Within PBE+rVV10L, a sheet of SnZrTe4 (+3% biaxial strain in its plane) is found to have a near-Fermi-level density of states (DOS, window half-width ≈ 0.2 eV) of 0.406 states/eV per atom.

Within GGA-PBEsol, V4C3N (Pm-3m) is found to have a near-Fermi-level density of states (DOS, window half-width ≈ 0.2 eV) of 0.580 states/eV per atom, a modulus of rigidity (Hill average) of 218.6 GPa, a Hill-averaged Young's modulus of 538.2 GPa, an elastic tensor component C11 of 692.8 GPa, an elastic tensor component C12 of 153.8 GPa and an elastic tensor component C44 of 190.0 GPa.

Within DFT-LDA, Ge2Ga2Te5 (P-3m1, No. 164) (biaxial ε_∥ = +1%, (0001) plane) (remark: doubtful) is found to have a near-Fermi-level density of states (DOS, window half-width ≈ 0.2 eV) of 0.380 states/eV per atom and an E(ε) − E(0) of 1.419 meV/atom.

Within revPBE, Fe6SnAs (P-6m2, No. 187) (biaxial ε_∥ = -3%, (0001) plane) is found to have a near-Fermi-level density of states (DOS, window half-width ≈ 0.2 eV) of 0.651 states/eV per atom, a spin polarization P close to the Fermi level of -5.70 % and a maximum local spin moment of 2.353 μB.

MnCuB8 (C2/m) was studied in GGA-PBEsol, where its near-Fermi-level density of states (DOS, window half-width ≈ 0.2 eV) equals 0.288 states/eV per atom, its spin polarization P close to the Fermi level equals 2.74 % and its maximum local spin moment equals 0.530 μB.

hcp Hf was studied in r2SCAN meta-GGA, where its near-Fermi-level density of states (DOS, window half-width ≈ 0.2 eV) equals 0.672 states/eV per atom and its mean Fermi velocity ⟨v_F⟩ equals 4.256 10⁵ m/s.

Within SCAN, Ba3Al3SiGe2 (R32, No. 155) (biaxial ε_∥ = +3%, (0001) plane) is found to have a near-Fermi-level density of states (DOS, window half-width ≈ 0.2 eV) of 0.517 states/eV per atom.

Within rev-vdW-DF2, GeScSbTe4 (R3m) (+1.6% biaxial strain in the (0001) plane) (remark: doubtful) is found to have a near-Fermi-level density of states (DOS, window half-width ≈ 0.2 eV) of 0.056 states/eV per atom.

Within GGA-PBEsol, α-ThSi2 is found to have a near-Fermi-level density of states (DOS, window half-width ≈ 0.2 eV) of 0.718 states/eV per atom, a modulus of rigidity (Hill average) of 53.43 GPa, a Hill-averaged Young's modulus of 139.0 GPa, an elastic tensor component C11 of 173.6 GPa, an elastic tensor component C12 of 88.32 GPa and an elastic tensor component C13 of 87.77 GPa.

Within DFT-LDA, MnCrGa2 (Fm-3m) is found to have a near-Fermi-level density of states (DOS, window half-width ≈ 0.2 eV) of 0.793 states/eV per atom, a mean Fermi velocity ⟨v_F⟩ of 3.136 10⁵ m/s, a spin polarization P close to the Fermi level of -47.52 % and a maximum local spin moment of 2.048 μB.

Within LAK, ordered Zr0.5Ti0.5H (Pmmm, No. 47) is found to have a near-Fermi-level density of states (DOS, window half-width ≈ 0.2 eV) of 0.448 states/eV per atom and a mean Fermi velocity ⟨v_F⟩ of 3.362 10⁵ m/s.

La2YTiO6 (P3m1) was studied in GGA-PBE, where its near-Fermi-level density of states (DOS, window half-width ≈ 0.2 eV) equals 0.235 states/eV per atom, its spin polarization P close to the Fermi level equals 99.94 % and its maximum local spin moment equals 0.894 μB.